Calculated properties

r2SCAN run on (1 1 2) Cu₃NiTe₄ surface in I4̄2m, slab: large finished: r²SCAN adsorption energy of H = 0.04 eV, r2SCAN Ead(OOH) = 4.12 eV, atomic hydrogen adsorption energy minus OOH adsorption energy from the r²SCAN meta-GGA = -4.08 eV
r2SCAN run on Ni₅Zn₃Ga₂ in R3̄m, slab: large finished: r²SCAN adsorption energy of H = -0.56 eV, r2SCAN Ead(CH₃) = 0.77 eV, atomic hydrogen adsorption energy minus CH₃ adsorption energy from the r²SCAN meta-GGA = -1.34 eV
r2SCAN run on (1 1 2) Co₂NiSi surface in I4̄m2, slab: large finished: r²SCAN adsorption energy of H = -0.75 eV
r2SCAN run on TiNb3In10 in Amm2, (011) surface, slab: large finished: r²SCAN adsorption energy of H = -1.14 eV, r²SCAN adsorption energy of N = -2.37 eV, E_ads(H) − E_ads(N) (r2SCAN) = 1.22 eV
r2SCAN run on (1 1 0) NiCuZn₂ surface in Fm3̄m, slab: large finished: r²SCAN adsorption energy of H = -0.39 eV, r2SCAN Ead(CH₃) = 0.86 eV, atomic hydrogen adsorption energy minus CH₃ adsorption energy from the r²SCAN meta-GGA = -1.24 eV
r2SCAN run on (0001) Pd₄VMo₇N₆ surface in R3m finished: r²SCAN adsorption energy of H = -0.37 eV, r²SCAN adsorption energy of S = -1.42 eV, E_ads(H) − E_ads(S) (r2SCAN) = 1.05 eV
r2SCAN run on CoTe3 in Pnnm, (001) surface, slab: large finished: r²SCAN adsorption energy of H = 0.01 eV, r²SCAN adsorption energy of S = -0.04 eV, E_ads(H) − E_ads(S) (r2SCAN) = 0.05 eV
r2SCAN run on (1 0 0) Au₂CrAl surface in I4/mmm, slab: large finished: r²SCAN adsorption energy of H = -0.07 eV, r2SCAN Ead(CO) = -1.12 eV, atomic hydrogen adsorption energy minus CO adsorption energy from the r²SCAN meta-GGA = 1.06 eV
r2SCAN run on (0 0 1) Ni₂Pd₆CuAu₃Al₆ surface in Cm, slab: large finished: r²SCAN adsorption energy of H = -0.02 eV, r²SCAN adsorption energy of O = 1.89 eV, E_ads(H) − E_ads(O) (r2SCAN) = -1.91 eV
r2SCAN run on Ti₄TaC₅ in I4/m finished: r²SCAN adsorption energy of H = -0.26 eV, r2SCAN Ead(NH₂) = 0.30 eV, atomic hydrogen adsorption energy minus NH₂ adsorption energy from the r²SCAN meta-GGA = -0.56 eV
r2SCAN run on Co₂NiSn₆ in Immm, slab: large finished: r²SCAN adsorption energy of H = -0.19 eV, r²SCAN adsorption energy of O = 0.90 eV, E_ads(H) − E_ads(O) (r2SCAN) = -1.09 eV
r2SCAN run on (1 0 0) NiAsS surface in P2₁3, slab: large finished: r²SCAN adsorption energy of H = 0.02 eV, r2SCAN Ead(CO) = -0.73 eV, atomic hydrogen adsorption energy minus CO adsorption energy from the r²SCAN meta-GGA = 0.74 eV
r2SCAN run on (0 0 1) Ni₂₆Bi₁₅S₁₆ surface in Pm finished: r²SCAN adsorption energy of H = -0.27 eV, r2SCAN Ead(CO) = -1.54 eV, atomic hydrogen adsorption energy minus CO adsorption energy from the r²SCAN meta-GGA = 1.27 eV
r2SCAN run on Ti₂CN in I4₁/amd finished: r²SCAN adsorption energy of H = 0.05 eV
r2SCAN run on (1 1 2) NiCu₂Au₅ surface in P4/mmm, slab: large finished: r²SCAN adsorption energy of H = -0.28 eV, r²SCAN adsorption energy of S = -1.33 eV, E_ads(H) − E_ads(S) (r2SCAN) = 1.05 eV
r2SCAN run on (101̄0) theta-TaN surface, slab: large finished: r²SCAN adsorption energy of H = -1.35 eV, r²SCAN adsorption energy of N = -1.71 eV, E_ads(H) − E_ads(N) (r2SCAN) = 0.36 eV